Calculated properties

crystal, system, method, remark, "log10 of an upper bound on the rate constant in cm³ molecule⁻¹ s⁻¹ (100 °C, high-pressure limit)", "log10 of an upper bound on the rate constant in cm³ molecule⁻¹ s⁻¹ (200 °C, high-pressure limit)", "log10 of an upper bound on the rate constant in cm³ molecule⁻¹ s⁻¹ (300 °C, high-pressure limit)", "log10 of an upper bound on the rate constant in cm³ molecule⁻¹ s⁻¹ (400 °C, high-pressure limit)"
gas-phase abstraction Rh(EtCp)(chd) + Br → Rh(cyclo[C(CH2CH2)CHCHCHCH])(chd) + HBr, "chd: 1,3-cyclohexadiene", collision-limit rate theory on PW6B95-D3(BJ)//ωB97X-D3(BJ), "not checked against measurements; no saddle was found, and the real rate may be far lower", -15.9, -14.1, -12.9, -12.1
the gas-phase ligand exchange TaH(CH3)3Cl + AlH3 → TaH2(CH3)3 + AlH2Cl, -, collision-limit rate theory on PW6B95-D3(BJ)//ωB97X-D3(BJ), "not checked against measurements; no saddle was found, and the real rate may be far lower; the pair may be trapped as a complex", -10.4, -9.9, -9.7, -9.5
the gas-phase ligand exchange WH3Cl3 + BH3 → WH4Cl2 + BH2Cl, -, collision-limit rate theory on ωB97M-V//ωB97X-D3(BJ), "not checked against measurements; no saddle was found, and the real rate may be far lower; the path was sought to a higher form of the product, so it may be slower", -9.3, -9.3, -9.2, -9.2